{"formula": "Al2O3 on GaN(0001)", "case": "N atom (bonded to 3 Ga at 1.94 to 1.98 Å and 1 Al at 1.99 Å; 2.4 Å from the defect's centre; 0.7 Å into the GaN from the interface at the N face (000-1) of GaN) at interstitial H (charge -1; 2.2 Å into the GaN from the interface at the N face (000-1) of GaN) in a stack", "xc": "r²SCAN ΔSCF on HSE06 geometries", "remark": "atoms' shifts narrowly missed their lab check; one small model of the interface; the glass has partly ordered", "N 1s core-level shift relative to the mean binding energy inside defect-free GaN [eV]": -0.96}
{"formula": "bare CoSi2(111), ending in a Si-Co-Si trilayer", "case": "N atom (in C6H18N3Si; bonded to 2 C and Si, and to Si of the surface; one of 2 alike) of reacted SiH(NMe2)3 (split into C6H18N3Si (on Co and Si) and H (on Co)), coverage 0.91 per nm²", "xc": "PBEsol ΔSCF on r²SCAN+rVV10 geometries", "remark": "not checked against measurements; other products may be lower", "N 1s CLS (ref.: N bonded to 2 C and Si in SiH(NMe2)3 gas, WF of adsorbate-free surface added) [eV]": 1.03}
{"formula": "Si3N4 on the polar faces of Al0.25Ga0.75N", "case": "N atom (bonded to 3 Si at 1.73 to 1.79 Å; 5.7 Å into the amorphous Si3N4 from the interface at the metal face (0001) of Al0.25Ga0.75N) in a stack", "xc": "HSE06 ΔSCF", "remark": "atoms' shifts narrowly missed their lab check; one small model of the interface; includes this model's interface dipole", "N 1s binding energy shift relative to the average inside the Al0.25Ga0.75N layer [eV]": 0.37}
{"formula": "bare TiN(100)", "case": "N atom (bonded to 2 H and C, and to Ti of the surface) of intact adsorbed BuNH2, coverage 0.86 per nm²", "xc": "RPBE ΔSCF on r²SCAN+rVV10 geometries", "remark": "not checked against measurements; the hole is probably overscreened in this small cell", "core-level N 1s binding-energy shift (relative to N bonded to 2 H and C in gaseous BuNH2, after adding the adsorbate-free surface's work function) [eV]": -1.37}
{"formula": "β-Si3N4", "sg": "P63/m", "case": "vacancy of N next to a vacancy of Si, charge -1, on the N site with 3 Si at 1.73 Å and the N site with 3 Si at 1.73 to 1.74 Å, atom: N with 1 N at 1.52 Å and 2 Si at 1.72 to 1.76 Å, part of the defect", "xc": "r²SCAN ΔSCF", "remark": "such values missed their lab check", "N 1s XPS chemical shift vs. the mean of all nitrogen sites in the defect-free crystal [eV]": 0.56, "initial-state N 1s binding-energy shift with respect to the N site average in the pristine crystal [eV]": 0.64, "ΔE_B(N 1s) due to final-state effects (vs. site-averaged N in the pristine host) [eV]": -0.08}
{"formula": "bilayer of a-Al2O3 on top of a-Si3N4", "case": "N atom (bonded to 3 Si at 1.69 to 1.71 Å; 1.2 Å into the amorphous Si3N4 from the interface) in a stack", "xc": "PBEsol ΔSCF on HSE06 geometries", "remark": "atoms' shifts narrowly missed their lab check; one small model of the interface", "ΔBE(N 1s) vs. the amorphous Si3N4 interior mean [eV]": 0.20, "initial-state contribution to the N 1s core-level shift relative to the mean line inside the amorphous Si3N4 [eV]": -0.04, "N 1s binding-energy shift due to final-state effects (reference: average line inside the amorphous Si3N4 film) [eV]": 0.24}
{"formula": "adsorbate-free Mo (110) facet", "case": "N atom (bonded to H and 2 C, and to Mo of the surface) of intact adsorbed pyrrole, areal coverage of 0.89 per square nanometer", "xc": "r²SCAN ΔSCF on r²SCAN+rVV10 geometries", "remark": "not checked against measurements", "core-level N 1s binding-energy shift (relative to N bonded to H and 2 C in gaseous pyrrole, after adding the adsorbate-free surface's work function) [eV]": -1.76, "initial-state part of the N 1s shift (relative to N bonded to H and 2 C in gaseous pyrrole, after adding the adsorbate-free surface's work function) [eV]": 1.25, "final-state (screening) part of the N 1s shift (relative to N bonded to H and 2 C in gaseous pyrrole, after adding the adsorbate-free surface's work function) [eV]": -3.01}
{"formula": "quartz (SiO2)", "sg": "P3_221, no. 154", "case": "nearest-neighbor Ge_Si–N_O pair, charge -1, atom: N with 1 Si at 1.63 Å and 1 Ge at 1.72 Å, part of the defect", "xc": "HSE06 ΔSCF on r²SCAN geometries", "remark": "such values missed their lab check", "N 1s core-level shift with respect to N_O in the -1 charge state [eV]": 0.55}
{"formula": "wurtzite AlN", "sg": "P63mc", "case": "vacancy of Al next to a vacancy of N, charge -2, atom: N with 3 Al at 1.78 to 1.80 Å, 2.1 Å from the defect", "xc": "r²SCAN ΔSCF", "remark": "such values missed their lab check", "N 1s BE shift vs. pristine crystal [eV]": -2.62, "initial-state contribution to the N 1s core-level shift relative to the perfect crystal [eV]": -2.49, "core-hole screening component of the nitrogen 1s XPS chemical shift vs. the defect-free crystal [eV]": -0.13}
{"formula": "bare α-Al2O3(0001)", "case": "N atom (in C2H6N; bonded to 2 C, and to Al of the surface) of the adsorbed product of the step SiMe3(NMe2) → SiMe3* + NMe2*, coverage 0.73 per nm²", "xc": "r²SCAN ΔSCF on r²SCAN+rVV10 geometries", "remark": "not checked against measurements; the product may have lower forms", "ΔE_B(N 1s) relative to N bound to one Si and 2 C in gaseous (CH3)3SiN(CH3)2 [eV]": -2.39, "initial-state N 1s CLS (ref.: N bonded to 2 C and Si in gas-phase DMATMS) [eV]": -1.54, "N 1s XPS shift, final-state part (ref. N bonded to 2 C and 1 Si in SiMe3(NMe2) gas) [eV]": -0.85}
{"formula": "clean (100)-oriented MgO surface", "case": "N atom (bonded to 2 H and C, and to Mg of the surface) of intact adsorbed aniline, areal coverage of 0.71 per square nanometer", "xc": "HSE06 ΔSCF on r²SCAN+rVV10 geometries", "remark": "not checked against measurements", "N 1s binding energy shift relative to N bonded to 2 H and C in gas-phase aniline [eV]": -0.16}
{"formula": "slab of GaN with SiO2-covered polar faces", "case": "N atom (bonded to 4 Ga at 1.90 to 2.01 Å; 5.2 Å from the defect's centre; 0.7 Å into the GaN from the interface at the N face (000-1) of GaN) at an N vacancy (charge -1; 5.9 Å into the GaN from the interface at the N face (000-1) of GaN) in a stack", "xc": "PBEsol ΔSCF on HSE06 geometries", "remark": "atoms' shifts narrowly missed their lab check; one small model of the interface", "N 1s core-level shift relative to the mean binding energy inside defect-free GaN [eV]": -0.42, "initial-state N 1s CLS vs. the mean line of the defect-free GaN interior [eV]": -0.58, "contribution of final-state effects to the nitrogen 1s XPS peak shift from the mean position inside the GaN without the defect [eV]": 0.16}
{"formula": "clean monoclinic HfO2(-111) surface", "case": "N atom (bonded to 2 C and Hf) of intact adsorbed HfCp(NMe2)3, areal coverage of 0.76 per square nanometer", "xc": "r²SCAN ΔSCF on r²SCAN+rVV10 geometries", "remark": "not checked against measurements", "ΔBE(N 1s) vs. N bonded to 2 C and 1 Hf in HfCp(NMe2)3(g) [eV]": -0.54, "N 1s BE shift (initial-state only, vs. N bound to 2 C and Hf in CpHf(NMe2)3 gas) [eV]": 0.48, "screening part of the nitrogen 1s core-level shift measured from N with 2 C and one Hf as bonded neighbours in CpHf(NMe2)3 vapour [eV]": -1.02}
{"formula": "clean (110)-oriented RuAl surface", "case": "N atom (bonded to 2 C and Hf, and to Ru of the surface; one of 2 alike) of intact adsorbed HfCp(NMe2)3, areal coverage of 1.00 per square nanometer", "xc": "PBEsol ΔSCF on r²SCAN+rVV10 geometries", "remark": "not checked against measurements; partly dissociated, with a bond stretched by over 18%; at best metastable, as a reacted form is lower", "N 1s binding energy shift with respect to N bound to 2 C and one Hf in gaseous CpHf(NMe2)3 after addition of the adsorbate-free surface's work function [eV]": 0.35}
{"formula": "Ir(111), with a quarter layer of O in fcc hollows (2×2)", "case": "N atom (bonded to 2 C and Ti; one of 2 alike) of intact adsorbed Ti(NMe2)4, coverage 0.98 per nm²", "xc": "RPBE ΔSCF on r²SCAN+rVV10 geometries", "remark": "not checked against measurements; partly dissociated, with a bond stretched by over 18%", "ΔE_B(N 1s) vs. gas-phase Ti[N(CH3)2]4 (N bonded to 2 C and Ti) after adding Φ of the adsorbate-free surface to the Fermi-referenced E_B [eV]": 0.21}
{"formula": "2H-MoS2", "sg": "P6_3/mmc, no. 194", "case": "nearest-neighbor N_S–H_i pair, 2H polytype, at the measured lattice, charge 0, atom: N with 1 H at 1.02 Å and 3 Mo at 2.09 Å, part of the defect", "xc": "r²SCAN ΔSCF", "remark": "such values missed their lab check", "N 1s core-level shift with respect to N_S in the -1 charge state [eV]": 1.73, "N 1s initial-state CLS vs. N_S (q = -1) [eV]": 1.20, "final-state screening term in ΔE_B(N 1s) relative to N_S(q = -1) [eV]": 0.53}
{"formula": "sinoite (Si2N2O)", "case": "nearest-neighbor F_O–v_Si pair, charge -3, atom: N with 2 Si at 1.61 Å, 1.9 Å from the defect", "xc": "PBEsol ΔSCF on r²SCAN geometries", "remark": "such values missed their lab check", "N 1s BE shift vs. pristine crystal [eV]": -4.54}
{"formula": "bare amorphous InGaZnO4", "case": "N atom (bonded to 2 C and In, and to Ga of the surface) of intact adsorbed In(NMe2)3, coverage 0.86 per nm²", "xc": "r²SCAN ΔSCF on r²SCAN+rVV10 geometries", "remark": "not checked against measurements; one small patch, and a learned potential made the glass", "core-level N 1s binding-energy shift (relative to N bonded to 2 C and In in gaseous In(NMe2)3) [eV]": 0.96, "initial-state part of the N 1s shift (relative to N bonded to 2 C and In in gaseous In(NMe2)3) [eV]": 2.14, "final-state (screening) part of the N 1s shift (relative to N bonded to 2 C and In in gaseous In(NMe2)3) [eV]": -1.18}
{"formula": "Si2N2O-covered Si(001)", "case": "N atom (bonded to 3 Si at 1.73 to 1.78 Å; 0.4 Å into the Si from the interface) in a stack", "xc": "HSE06 ΔSCF", "remark": "atoms' shifts narrowly missed their lab check; one small model of the interface; includes this model's interface dipole", "ΔBE(N 1s) vs. the amorphous Si2N2O interior mean [eV]": -0.51}
{"formula": "wurtzite ZnO", "sg": "P6_3mc, no. 186", "case": "nearest-neighbor N_O–Li_i pair, charge 0, atom: N with 1 Li at 1.93 Å and 4 Zn at 1.94 to 1.96 Å, part of the defect", "xc": "r²SCAN ΔSCF", "remark": "such values missed their lab check", "N 1s core-level shift with respect to N_O in the -1 charge state [eV]": 0.77, "N 1s initial-state CLS vs. N_O (q = -1) [eV]": 0.68, "final-state screening term in ΔE_B(N 1s) relative to N_O(q = -1) [eV]": 0.09}
{"formula": "wurtzite GaN", "sg": "P63mc", "case": "B on Ga's site next to interstitial H, charge +1, atom: N with 1 B at 1.52 Å and 3 Ga at 2.03 to 2.05 Å, 1.5 Å from the defect", "xc": "PBEsol ΔSCF on r²SCAN geometries", "remark": "such values missed their lab check", "N 1s BE shift vs. pristine crystal [eV]": 0.93}
{"formula": "h-BN", "sg": "P63/mmc", "case": "interstitial H, at the measured lattice, charge +1, atom: N with 1 H at 1.04 Å and 3 B at 1.53 Å, 1.0 Å from the defect", "xc": "r²SCAN ΔSCF", "remark": "such values missed their lab check", "N 1s BE shift vs. pristine crystal [eV]": 3.47, "initial-state contribution to the N 1s core-level shift relative to the perfect crystal [eV]": 3.23, "core-hole screening component of the nitrogen 1s XPS chemical shift vs. the defect-free crystal [eV]": 0.24}
{"formula": "clean (010) face of orthorhombic NiSi (Pnma, shortest axis b)", "case": "N atom (bonded to N, and to Ni of the surface) of intact adsorbed N2, areal coverage of 0.89 per square nanometer", "xc": "r²SCAN ΔSCF on r²SCAN+rVV10 geometries", "remark": "not checked against measurements; the thin slab distorts; the surface is metastable, as it has a lower form", "N 1s core-level shift (CLS) in binding energy from N bonded to N in the free N2 molecule, after addition of the adsorbate-free work function [eV]": -4.46, "nitrogen 1s binding energy shift excluding final-state relaxation (measured from N bonded to one neighbouring N in N2 vapour, aligned to the vacuum level by adding the adsorbate-free work function) [eV]": 0.94, "N 1s binding-energy shift due to final-state effects (relative to N bonded to N in N2 gas, with the adsorbate-free surface's work function added) [eV]": -5.40}
{"formula": "bare Si(100), with buckled dimers (p(2×2))", "case": "N atom (in C2H6N; bonded to 2 C, and to Si of the surface) of reacted Ta(NMe2)5 (split into C6H18N3Ta (on Si) and 2 × C2H6N (on Si)), coverage 0.85 per nm²", "xc": "HSE06 ΔSCF on r²SCAN+rVV10 geometries", "remark": "not checked against measurements; other products may be lower", "core-level N 1s binding-energy shift (relative to N bonded to 2 C and Ta in gaseous Ta(NMe2)5, the mean over its unlike such atoms) [eV]": 0.49}